First-principles data

With HISS+SOC, we obtain for a (10-10) film of V2W (about 11 Å thick ({211} on the underlying cubic axes)) a calculated band gap of 0.00 eV.
Calculations on the (010) surface plane of ordered Mg0.5Cd0.25Hg0.25Se [No. 8] (10.7 Å thick) with HSE06 yield an electron affinity of 3.96 eV.
With PBEsol, we obtain for Ba6S4Se [No. 12] an energy of formation of -1.88 eV per atom.
With HSE06, we obtain for the point defect Sn_Ga (site 3 of 6) in AlGa6N2P5 [No. 8] (on 1 of 12 sublattice sites) a calculated widest gap near the Fermi level of 1.475 eV and a calculated gap between filled and empty levels of 0.000 eV.
Calculations on WMoCr [P4/nmm] with MACE-MPA-0 (machine-learned potential) yield an energy of formation of 0.06 eV per atom.
With PET-OMat-S (machine-learned potential), we obtain for the point defect Al_Ge (site 1 of 13) in ordered Sn0.5Ge6.5C [No. 8] (on 1 of 39 sublattice sites) a substitution energy of 0.19 eV.
With r2SCAN, we obtain for a neutral H interstitial in CaCuW2O8 [P-1] (36-atom cell) (remark: doubtful) a net spin moment of the cell of 2 μB and a largest spin moment on one atom of 0.597 μB.
With r2SCAN, we obtain for the (11-20) surface plane of LaNiSb [No. 194] (4.4 Å thick) a surface energy of 1.03 J/m².
With PBEsol, we obtain for the (10-10) surface plane of GaOSc3 [No. 194] (10.5 Å thick) a work function of 3.96 eV.
With r2SCAN, we obtain for the neutral point defect V_Nb (next to 2 Ge and 8 Si) in ordered NbWGe1.5Si2.5 [No. 25] (24-atom supercell, referenced to the pure elements) a defect formation energy of 4.02 eV.
Calculations on O6Sc2TiV [No. 146] with AM05 (remark: not the ground state) yield a largest spin moment on one atom of 2.219 μB.
With HSE06, we obtain for the (100) surface plane of Mg2SrZn2 [No. 139] (11.0 Å thick) a density of states within about 0.2 eV of the Fermi level of 0.492 states/eV per atom.
Calculations on the (110) surface plane of CrO4Sc [No. 141] (7.2 Å thick) with HSE06 (remark: doubtful: the run may have ended in a false, metastable or unconverged electronic or spin state) yield a calculated band gap of 0.00 eV.
With PBEsol, we obtain for the point defect Ca_Lu in scheelite-type LuO4V [No. 88] (on 1 of 4 sublattice sites) a substitution energy of 3.58 eV.
Calculations on the neutral point defect V_Zn (site 1 of 3) in Ag6SrZn6 [No. 12] (26 atoms/cell) with optB86b-vdW yield a density of states within about 0.4 eV of the Fermi level of 0.346 states/eV per atom.
Calculations on AlNbZn2 [No. 123] with rev-vdW-DF2 yield a density of states within about 0.4 eV of the Fermi level of 0.248 states/eV per atom.